Calculated properties

Task: estimate the HSE06 hybrid DFT result for rhombohedral Cd₂SnSiO₆ (R3).
Answer: calculated widest band gap in the vicinity of the Fermi level 3.356 eV and calculated energy of the lowest unoccupied state relative to the highest occupied state 3.356 eV

Task: estimate the r2SCAN meta-GGA result for a Ga dopant on a Pt site (Ga_Pt) in cubic RhPtCuAl (F4̄3m) (1 in 8).
Answer: cell parameter a 5.971 Å, average distance from the dopant site to its 8 nearest neighbors 2.620 Å and relative change in volume per atom 0.101 %

Task: estimate the DFT-LDA result for a La dopant on a Sr site (La_Sr) in hexagonal SrAg₃Al₂ (P6/mmm) (25% La).
Answer: average DOS within approximately ±0.4 eV of the Fermi level 0.502 states/eV per atom

Task: estimate the DFT (PBEsol) result for SrCuCl4 (I4/mcm).
Answer: formation energy per atom -1.5 eV per atom

Q: What does r2SCAN meta-GGA give for the (10-11) surface of HfCu2 (P6/mmm) (15.6 Å film)?
A: The mean distance to the closest neighbouring atom is 2.515 Å, the film thickness (nucleus to nucleus) is 14.35 Å and the minimum interatomic distance is 2.394 Å.

Task: estimate the DFT (PBEsol) result for tetragonal MnCo₂Al₃ (P4/mmm).
Answer: average volume per atom 12 Å³/atom

Q: What does optB86b-vdW give for an Au dopant on a Pt site (Au_Pt) (site 3 of 4) in tetragonal Mg₂RuPt₉ (P4/mmm) (1 in 18) (remark: doubtful: it includes the strain energy of another functional's geometry)?
A: The ΔE_sub is 0.3 eV.

Q: What does HSE06 hybrid DFT give for rhombohedral LiSnAs (R3̄m)?
A: The calculated E_gap is 0.0 eV.